{"formula": "indium monoarsenide", "sg": "F4̄3m", "case": "under a constant hydrostatic pressure of 8 GPa, in tension along [100], other stresses relaxed, stress and strain counted from the hydrostatic state", "xc": "DFT (r2SCAN)", "remark": "past the first instability in r2SCAN", "ε_trans along [010] at ε_axial = +32.5% [%]": -11.2}
{"formula": "β-Ga2O3", "sg": "C2/m", "case": "S on O's site next to Zn on Ga's site, charge 0, spin 1/2, on the Ga site with 4 O at a mean 1.84 Å and the O site with 3 Ga at a mean 1.91 Å, about Cs symmetry, nucleus: S with 1 Zn at 2.31 Å and 2 Ga at 2.31 to 2.32 Å, part of the defect and with the most spin", "xc": "PBEsol on HSE06 geometries", "remark": "this charge is never the stable one; the isotropic part lacks core polarization", "³³S hfcc a_iso [MHz]": 19.5, "anisotropic ³³S hyperfine parameter b (A∥ = a + 2b) [MHz]": 60.4}
{"formula": "the aqueous equilibrium [Pb(HSO4)(H2O)6]⁺ ⇌ [Pb(SO4)(H2O)3] + 3 H2O + H⁺", "case": "ligand, in any protonation state: sulfate", "xc": "r²SCAN-D4/SMD//B3LYP-D4 with 12 explicit outer waters", "remark": "the same calculation in ωB97M-V/SMD missed its lab check; the method's mean absolute error on like measurements is 2.6 log units", "acid ionization constant (pK_a) at 25 °C": -0.5}
{"formula": "amorphous InGaZnO4 with 6.9 OH per nm²", "case": "band of the Si-H stretch of SiH2 bonded to two O (the lower in wavenumber of 2 such; one mode per cell) at the reacting site after the step O-H* + O-SiH2(NHtBu)* → (O)2SiH2* + tBuNH2 (earlier: SiH2(NHtBu)2 binds at O-H and loses NHtBu as tBuNH2), 1.2 nm² cell", "xc": "rev-vdW-DF2", "remark": "not checked against measurements; one small patch, and a learned potential made the glass; the product may have lower forms", "infrared intensity I_⊥ (per cell, field perpendicular to the surface plane) [km/mol]": 12}
{"formula": "amorphous Ga-Zn oxide (Ga:Zn = 1:2)", "case": "O atom (bonded to 3 Zn; 3.69 Å from the defect) at interstitial H (charge -1; as a hydroxyl; nearest metals Zn at 2.5 Å, Ga at 2.5 Å, Zn at 2.6 Å, Zn at 2.7 Å and Zn at 3.0 Å)", "xc": "LAK on r²SCAN geometries", "remark": "such values missed their lab check; a learned potential made the glass; metals trap two of the electrons, and in HSE06 such forms are almost never as stable as charge +1; includes a lasting rearrangement of the glass", "NQCC C_Q for ¹⁷O [MHz]": 4.60}
{"formula": "pristine (101̄0) face of AlN", "case": "ordered monolayer of the phosphonic acid C12H27O3P (R-PO(OH)2 → RPO3H* + H*, R = dodecyl, H* on a surface anion)", "xc": "rev-vdW-DF2", "remark": "not checked against measurements; a small difference, which magnifies errors; at one density or more, protons moved, so the layer isn't quite the equation's product", "energy change per molecule added on taking the packing density from 2.59 to 3.24 per nm² (negative if energy is released) [eV]": -7.8}
{"formula": "pristine (001) facet of m-HfO₂", "case": "W atom (bonded to 6 F, and to O of the surface) of intact adsorbed WF6, coverage 0.95 per nm²", "xc": "r²SCAN on r²SCAN+rVV10 geometries", "remark": "the surface is metastable, as it has a lower form; at best metastable, as a reacted form is lower; a bond of the surface opens", "ground-state partial charge on W from Bader analysis [e]": 3.22}
{"formula": "α-Al2O3", "sg": "R-3c", "case": "La on Al's site next to interstitial O, in its lowest form at each charge", "xc": "hybrid DFT (HSE06)", "remark": "the supercell may bias an open shell's anisotropy; not checked against measurements", "∂E^f/∂ε_biax, (001) plane, tensile ε > 0, q = +1, E_F = VBM [meV/%]": -757, "strain derivative of the defect formation energy for uniaxial stress along [100] (tensile strain positive), charge state +1, E_F at the VBM, minimum over defect orientations [meV/%]": -304, "maximum strain derivative of the defect formation energy over orientations, uniaxial tension along [100], charge state +1, Fermi level at the VBM [meV/%]": -209}
{"formula": "amorphous In-Ga-O with In:Ga = 3:1", "case": "O atom (of a hydroxyl; neighbours Ga at 2.05 Å (which has 6 O), In at 2.15 Å (6 O); H at 0.973 Å; 0.97 Å from the defect) at interstitial H (charge +1; as a hydroxyl; nearest metals Ga at 2.2 Å, In at 2.6 Å, In at 3.0 Å, Ga at 3.1 Å and In at 3.2 Å), 1 eV broadening, energy scale calibrated to ZnO's measured peak", "xc": "r²SCAN with half a core hole", "remark": "such values missed their lab check; a learned potential made the glass", "O K-edge XAS peak position (5th of 5 peaks) [eV]": 546.7}
{"formula": "Ru(CO)4 adsorbed on Ru/Si-terminated CsCl-type RuSi(110) precovered with 4.1 CO per nm²", "case": "0.97 nm² cell", "xc": "RPBE//rev-vdW-DF2", "remark": "the same calculation in rev-vdW-DF2 missed its lab check on clean surfaces; it may split as it lands", "adsorbate binding energy (negative = attractive) [eV]": -1.14, "change in adsorption energy relative to the clean surface (positive = weaker binding) [eV]": 0.71}
{"formula": "monoclinic zirconium oxide", "sg": "P2₁/c", "case": "copper incorporated on the zirconium sublattice (Cu(Zr)), net spin 1 μB at charge 0 and 0 μB at charge -1", "xc": "HISS + one-dimensional multiphonon theory with HSE06 coupling", "remark": "the spin is unsure; a lower electronic state was found; the host also self-traps holes; from an extrapolated curve; near or past the s-wave limit, so it only shows fast capture; such values missed their lab check badly, and real capture can be far faster", "direct multiphonon-emission cross section for valence-band hole capture at 300 K, q = -1 [cm²]": 3.6e-14}
{"formula": "clean β-Si₃N₄(0001) surface", "case": "band of the umbrella of CH3 bonded to N (mixed with the antisymmetric deformation of CH3 bonded to N; one mode per cell) at the reacting site after the step SiMe3(NMe2) → SiMe3* + NMe2*, 1.5 nm² cell", "xc": "rev-vdW-DF2", "remark": "such values missed their lab check in r2SCAN+rVV10; the product may have lower forms", "harmonic frequency [cm^-1]": 1428}